{"formula": "AlAuTi₂", "sg": "No. 139", "xc": "GW (G0W0 from PBE)", "density of states within about 0.2 eV of the Fermi level [states/eV per atom]": 1.287, "mean Fermi velocity [10⁵ m/s]": 3.099}
{"formula": "Mo₂P", "sg": "No. 140", "xc": "HSE06", "density of states within about 0.2 eV of the Fermi level [states/eV per atom]": 0.480}
{"formula": "LiMgAl4", "sg": "F-43m", "xc": "HSE06", "remark": "doubtful", "density of states within about 0.2 eV of the Fermi level [states/eV per atom]": 0.462}
{"formula": "Sr4MgZnSb4", "sg": "Cm", "xc": "PET-OMAD-S (machine-learned potential)", "volume [Å³ per atom]": 32.1}
{"formula": "Mo₅NbTa₆", "sg": "No. 71", "xc": "PBEsol", "lowest optical phonon at the zone centre (negative if imaginary) [cm⁻¹]": 114.3}
{"formula": "BaCaSb", "sg": "P4/nmm", "xc": "r2SCAN", "lowest optical phonon at the zone centre (negative if imaginary) [cm⁻¹]": 44.36}
{"formula": "CrSi", "sg": "No. 14", "case": "-3% uniaxial strain along [100], other dimensions held", "xc": "LDA", "density of states within about 0.2 eV of the Fermi level [states/eV per atom]": 0.617}
{"formula": "Sn₃Au₃AgIn₂", "sg": "No. 156", "case": "on the lattice of In2CuAu3Sn3", "xc": "r2SCAN+rVV10", "remark": "doubtful", "density of states within about 0.2 eV of the Fermi level [states/eV per atom]": 0.272}
{"formula": "BiPt₄Ag₄", "sg": "No. 139", "xc": "PBEsol", "volume [Å³ per atom]": 16.8}
{"formula": "Sb₃N₅", "sg": "No. 15", "xc": "PBEsol+D3", "remark": "doubtful: it includes the strain energy of another functional's geometry", "formation energy [eV per atom]": 0.82}
{"formula": "K₄Cd₄As₂BiSb", "sg": "No. 107", "case": "-3.6% biaxial strain in the (110) plane, other dimensions held", "xc": "HSEsol", "calculated band gap [eV]": 0.52}
{"formula": "monoclinic W₁₈O₄₉", "case": "+1.5% biaxial strain in the (001) plane", "xc": "BLYP", "density of states within about 0.4 eV of the Fermi level [states/eV per atom]": 0.190}
{"formula": "Cu₂Ca₃O₅", "sg": "No. 71", "xc": "SevenNet-l3i5 (machine-learned potential)", "lowest optical phonon at the zone centre (negative if imaginary) [cm⁻¹]": 82.37}
{"formula": "LuSr₂SbO₆", "sg": "No. 12", "xc": "LDA", "calculated smallest direct gap [eV]": 3.715}
{"formula": "C6H23N3NiO7S", "sg": "P-1", "xc": "B3LYP", "net magnetic moment [μB per atom]": 0.05}
{"formula": "CrAsS2", "sg": "C2/m", "xc": "r2SCAN", "net magnetic moment [μB per atom]": 0.00}
{"formula": "LaZnGe", "sg": "P63/mmc", "case": "on the lattice of CaZnGe", "xc": "r2SCAN", "bulk modulus [GPa]": 99}
{"formula": "Na₂H₁₆SO₁₂", "sg": "No. 2", "case": "+2.25% biaxial strain in the (001) plane", "xc": "DD-RSH-CAM", "calculated band gap [eV]": 10.59}
{"formula": "HgCdCu₄I₈", "sg": "No. 38", "xc": "PET-OMat-S (machine-learned potential)", "volume [Å³ per atom]": 34.4}
{"formula": "Gd₃S₂F₄", "sg": "No. 139", "xc": "HSE06", "net magnetic moment [μB per atom]": 2.39}
{"formula": "AlAgPtMo", "sg": "No. 216", "xc": "LDA", "density of states within about 0.2 eV of the Fermi level [states/eV per atom]": 1.244, "mean Fermi velocity [10⁵ m/s]": 2.036, "spin polarisation near the Fermi level [%]": 10.17, "largest spin moment on one atom [μB]": 0.425}
{"formula": "Zn₃Hg₃CdTe₇", "sg": "No. 160", "case": "+1.2% biaxial strain in the (0001) plane", "xc": "SG4", "volume [Å³ per atom]": 32.0}
{"formula": "CoNi3GeSi3", "sg": "R3", "case": "-3% biaxial strain in the (0001) plane", "xc": "r2SCAN+rVV10", "volume [Å³ per atom]": 10.9}
{"formula": "CoPSe", "sg": "No. 198", "xc": "r2SCAN", "density [g/cm³]": 6.457, "mean distance to the nearest neighbour [Å]": 2.279, "lattice constant a [Å]": 5.580, "mean distance from the Se site to its 4 nearest neighbours [Å]": 2.362, "experimental value": "CoPSe (pyrite-type derivative, Pa-3): density = 6.29 g/cm³ (298 K, high-pressure modification, X-ray density)"}